Calculated properties

crystal, symmetry, system, functional, remark, result
Zr2CN, P4/mmm, "(100) surface, ending in half a plane of ZrC over ZrN", r2SCAN meta-GGA, -, Δz of surface Zr (positive away from the slab center) -0.27 Å; Δz of surface C (positive away from the slab center) -0.13 Å
monoclinic zirconium oxide, -, defect pair of a magnesium-on-zirconium substitution and a vacancy on the oxygen sublattice, HSE06 hybrid DFT, the host may rearrange around Mg_Zr–v_O(+2), "pairing energy (Mg_Zr× + V_O•• → (Mg_Zr-V_O)••, energy released on pairing) 0.95 eV"
hexagonal indium manganite, P63cm, "(21-30) surface plane, terminated by half a layer of O over 0.5 Mn (out of MnInO), half a layer of O, Mn0.5InO2 (out of MnInO3) and MnInO3, from the bulk band edges", r2SCAN+U, -, IP 5.58 eV
CuMgO2, Cmme, "(201) surface, ending in O over Cu2Mg2O2", r2SCAN meta-GGA, -, Δz of surface O (positive away from the slab center) -0.01 Å